Computed values

Compound, Functional, Remark, "Between-sample standard deviation of the +1/-1 thermodynamic transition level, with each charge state at its energetically most favorable site and the -1 state restricted to the hydride [eV]"
H interstitial in amorphous In-Ge-O (In:Ge = 5:1), HSE06 (relaxed in HSE06), a learned potential made the glass; not checked against measurements; the RPA puts such levels lower in energy, 0.16